Computed values

| Formula | System | Theory | Remark | Result |
|---|---|---|---|---|
| amorphous In-Ga-Zn oxide (In:Ga:Zn = 2:1:3) | O atom (bonded to 4 In; 3.62 Å from the defect) at an O vacancy holding one H (charge +1; as H on metal; the missing O was bonded to 1 In and 2 Zn; nearest metals Zn at 1.8 Å, In at 2.0 Å, Zn at 2.6 Å, Zn at 3.4 Å and Zn at 3.4 Å) | r2SCAN | not checked against measurements; a learned potential made the glass; without the cell's charged background, about 0.2 eV higher per unit of positive charge; with the core hole its sign may differ | initial-state O 1s binding-energy shift (relative to its element's mean in the defect-free film) -0.19 eV; initial-state O 1s binding-energy shift (relative to the same atom without the defect) 0.05 eV |
| gallium zinc oxide (amorphous, 1 Ga per 1 Zn) | O atom (bonded to 3 Ga; 3.72 Å from the defect) at interstitial H (charge +1; as a hydroxyl; nearest metals Zn at 2.4 Å, Ga at 2.4 Å, Zn at 2.4 Å, Ga at 2.6 Å and Zn at 3.0 Å) | r2SCAN | not checked against measurements; a learned potential made the glass; without the cell's charged background, about 0.2 eV higher per unit of positive charge; with the core hole its sign may differ | initial-state O 1s binding-energy shift (relative to its element's mean in the defect-free film) 0.77 eV; initial-state O 1s binding-energy shift (relative to the same atom without the defect) 0.39 eV |
| indium gallium oxide (amorphous, 1 In per 1 Ga) | O atom (bonded to 1 In and 2 Ga; 2.64 Å from the defect) at interstitial H (charge -1; as H on metal; nearest metals Ga at 1.8 Å, In at 1.9 Å, In at 3.0 Å, In at 3.6 Å and In at 3.7 Å) | r2SCAN | not checked against measurements; a learned potential made the glass; usually not the lowest form at this charge; includes a lasting rearrangement of the glass; without the cell's charged background, about 0.2 eV higher per unit of positive charge; with the core hole its sign may differ | initial-state O 1s binding-energy shift (relative to its element's mean in the defect-free film) 0.24 eV; initial-state O 1s binding-energy shift (relative to the same atom without the defect) -0.05 eV |
| amorphous InGaZnO_x (In/Ga/Zn molar ratio 1/3/6) | O atom (bonded to 2 In and 1 Ga; 3.10 Å from the defect) at an O vacancy holding two H (charge +2; as one H on metal and a hydroxyl; the missing O was bonded to 2 Ga and 1 Zn; nearest metals Ga at 1.8 Å, Ga at 1.9 Å, Zn at 2.6 Å, Zn at 3.2 Å and Ga at 3.4 Å) | r2SCAN | not checked against measurements; a learned potential made the glass; without the cell's charged background, about 0.2 eV higher per unit of positive charge; with the core hole its sign may differ | initial-state O 1s binding-energy shift (relative to its element's mean in the defect-free film) -0.36 eV; initial-state O 1s binding-energy shift (relative to the same atom without the defect) 0.15 eV |
| amorphous In-Ga-Zn oxide (In:Ga:Zn = 5:1:6) | O atom (bonded to 1 In and 3 Zn; 3.11 Å from the defect) at an O vacancy (charge +2; the missing O was bonded to 2 In and 2 Zn; nearest metals In at 2.2 Å, Zn at 2.5 Å, Zn at 2.5 Å, Zn at 2.9 Å and Zn at 3.2 Å) | r2SCAN | not checked against measurements; a learned potential made the glass; includes a lasting rearrangement of the glass; without the cell's charged background, about 0.2 eV higher per unit of positive charge; with the core hole its sign may differ | initial-state O 1s binding-energy shift (relative to its element's mean in the defect-free film) -0.17 eV; initial-state O 1s binding-energy shift (relative to the same atom without the defect) 0.09 eV |
| amorphous Ga-Zn oxide (Ga:Zn = 1:2) | O atom (bonded to 1 Ga and 2 Zn; 2.82 Å from the defect) at an O vacancy (charge 0; the missing O was bonded to 1 Ga and 3 Zn; nearest metals Zn at 1.5 Å, Ga at 1.7 Å, Zn at 2.2 Å, Zn at 2.2 Å and Zn at 3.3 Å) | r2SCAN | not checked against measurements; a learned potential made the glass; with the core hole its sign may differ | initial-state O 1s binding-energy shift (relative to its element's mean in the defect-free film) -0.41 eV; initial-state O 1s binding-energy shift (relative to the same atom without the defect) -0.10 eV |
| amorphous In2O3 (a-In2O3) | O atom (bonded to 4 In; 2.83 Å from the defect) at an O vacancy holding two H (charge +2; as one H on metal and a hydroxyl; the missing O was bonded to 4 In; nearest metals In at 2.1 Å, In at 2.1 Å, In at 2.4 Å, In at 2.6 Å and In at 3.5 Å) | r2SCAN | not checked against measurements; a learned potential made the glass; without the cell's charged background, about 0.2 eV higher per unit of positive charge; with the core hole its sign may differ | initial-state O 1s binding-energy shift (relative to its element's mean in the defect-free film) -0.10 eV; initial-state O 1s binding-energy shift (relative to the same atom without the defect) 0.12 eV |
| amorphous InGaZnO_x (In/Ga/Zn molar ratio 3/1/1) | O atom (bonded to 2 In, 1 Ga and 1 Zn; 2.58 Å from the defect) at interstitial H (charge -1; as H on metal; nearest metals Zn at 1.6 Å, In at 1.9 Å, In at 2.3 Å, Zn at 3.0 Å and Zn at 3.5 Å) | r2SCAN | not checked against measurements; a learned potential made the glass; usually not the lowest form at this charge; without the cell's charged background, about 0.2 eV higher per unit of positive charge; with the core hole its sign may differ | initial-state O 1s binding-energy shift (relative to its element's mean in the defect-free film) 0.30 eV; initial-state O 1s binding-energy shift (relative to the same atom without the defect) -0.34 eV |
| indium zinc oxide (amorphous, 1 In per 5 Zn) | O atom (bonded to 1 In and 3 Zn; 3.15 Å from the defect) at an O vacancy (charge +2; the missing O was bonded to 4 Zn; nearest metals Zn at 2.0 Å, Zn at 2.1 Å, Zn at 2.3 Å, Zn at 2.5 Å and Zn at 3.3 Å) | r2SCAN | not checked against measurements; a learned potential made the glass; includes a lasting rearrangement of the glass; without the cell's charged background, about 0.2 eV higher per unit of positive charge; with the core hole its sign may differ | initial-state O 1s binding-energy shift (relative to its element's mean in the defect-free film) -0.04 eV; initial-state O 1s binding-energy shift (relative to the same atom without the defect) 0.04 eV |
| indium gallium oxide (amorphous, 2 In per 1 Ga) | O atom (of a hydroxyl; neighbours In at 2.17 Å (which has 6 O), In at 2.29 Å (5 O), In at 2.38 Å (6 O); H at 0.985 Å; 0.98 Å from the defect) at interstitial H (charge -1; as a hydroxyl; nearest metals In at 2.4 Å, Ga at 2.4 Å, In at 2.6 Å, In at 2.6 Å and In at 3.1 Å) | r2SCAN | not checked against measurements; a learned potential made the glass; metals trap two of the electrons, and in HSE06 such forms are almost never as stable as charge +1; includes a lasting rearrangement of the glass; without the cell's charged background, about 0.2 eV higher per unit of positive charge; with the core hole its sign may differ | initial-state O 1s binding-energy shift (relative to its element's mean in the defect-free film) 0.95 eV; initial-state O 1s binding-energy shift (relative to the same atom without the defect) 1.09 eV |
| gallium zinc oxide (amorphous, 5 Ga per 1 Zn) | O atom (neighbours Ga at 1.80 Å (which has 4 O), Ga at 1.81 Å (4 O); 3.35 Å from the defect) at an O vacancy (charge 0; the missing O was bonded to 3 Ga; nearest metals Ga at 1.5 Å, Ga at 1.7 Å, Ga at 2.4 Å, Ga at 3.1 Å and Ga at 3.4 Å) | r2SCAN | not checked against measurements; a learned potential made the glass; with the core hole its sign may differ | initial-state O 1s binding-energy shift (relative to its element's mean in the defect-free film) -0.69 eV; initial-state O 1s binding-energy shift (relative to the same atom without the defect) -0.67 eV |
| indium zinc oxide (amorphous, 1 In per 3 Zn) | O atom (of a hydroxyl; neighbours Zn at 2.04 Å (which has 4 O), Zn at 2.05 Å (4 O), In at 2.21 Å (6 O); H at 1.005 Å; 1.01 Å from the defect) at interstitial H (charge +1; as a hydroxyl; nearest metals Zn at 2.3 Å, Zn at 2.4 Å, In at 2.7 Å, Zn at 2.9 Å and Zn at 3.2 Å) | r2SCAN | not checked against measurements; a learned potential made the glass; includes a lasting rearrangement of the glass; without the cell's charged background, about 0.2 eV higher per unit of positive charge; with the core hole its sign may differ | initial-state O 1s binding-energy shift (relative to its element's mean in the defect-free film) 0.63 eV; initial-state O 1s binding-energy shift (relative to the same atom without the defect) 0.57 eV |
| indium gallium oxide (amorphous, 1 In per 5 Ga) | O atom (bonded to 1 In and 2 Ga; to 2 Ga without the defect; 3.34 Å from the defect) at interstitial H (charge -1; as a hydroxyl; nearest metals Ga at 2.4 Å, In at 2.6 Å, Ga at 2.6 Å, Ga at 2.9 Å and In at 3.2 Å) | r2SCAN | not checked against measurements; a learned potential made the glass; metals trap two of the electrons, and in HSE06 such forms are almost never as stable as charge +1; includes a lasting rearrangement of the glass; without the cell's charged background, about 0.2 eV higher per unit of positive charge; with the core hole its sign may differ | initial-state O 1s binding-energy shift (relative to its element's mean in the defect-free film) -1.01 eV; initial-state O 1s binding-energy shift (relative to the same atom without the defect) 0.02 eV |
| amorphous InGaZnO_x (In/Ga/Zn molar ratio 3/2/1) | O atom (neighbours Ga at 1.86 Å (which has 4 O), Ga at 1.93 Å (5 O), In at 2.28 Å (6 O), In at 2.37 Å (6 O)), quenched sample no. 8, free of defects | r2SCAN | not checked against measurements; a learned potential made the glass | initial-state O 1s binding-energy shift (relative to its element's mean in the defect-free film) 0.39 eV |
| indium zinc oxide (amorphous, 1 In per 1 Zn) | O atom (bonded to 2 In and 2 Zn; 3.25 Å from the defect) at an O vacancy (charge +2; the missing O was bonded to 1 In and 2 Zn; nearest metals Zn at 2.0 Å, In at 2.1 Å, Zn at 2.4 Å, Zn at 3.4 Å and Zn at 3.4 Å) | r2SCAN | not checked against measurements; a learned potential made the glass; includes a lasting rearrangement of the glass; without the cell's charged background, about 0.2 eV higher per unit of positive charge; with the core hole its sign may differ | initial-state O 1s binding-energy shift (relative to its element's mean in the defect-free film) 0.55 eV; initial-state O 1s binding-energy shift (relative to the same atom without the defect) 0.16 eV |
| amorphous Ga2O3 (a-Ga2O3) | O atom (bonded to 3 Ga; 2.82 Å from the defect) at interstitial H (charge +1; as a hydroxyl; nearest metals Ga at 2.4 Å, Ga at 2.7 Å, Ga at 3.1 Å, Ga at 3.3 Å and Ga at 3.3 Å) | r2SCAN | not checked against measurements; a learned potential made the glass; without the cell's charged background, about 0.2 eV higher per unit of positive charge; with the core hole its sign may differ | initial-state O 1s binding-energy shift (relative to its element's mean in the defect-free film) 0.01 eV; initial-state O 1s binding-energy shift (relative to the same atom without the defect) 0.09 eV |